crystal & symmetry & method & remark & ΔEf [eV atom⁻¹] \\
\hline
NbNi2Al & P63/mmc & HSE06 & doubtful: it includes the strain energy of another functional's geometry & -0.46 \\
MgPb2SnSe4 & C2/m & LDA & - & -0.63 \\
WMoSi3C5 & R3m & LAK & doubtful: it includes the strain energy of another functional's geometry & 0.20 \\
HgSn2ZnTe4 & C2/m & SOGGA & - & -0.20 \\